Simulation summary

Compound & Symmetry & System & Theory & Surface formation energy [J/m^2] \\
\hline
KV4O10F & Cmc21 & (111) surface & DFT-r2SCAN & 0.26 \\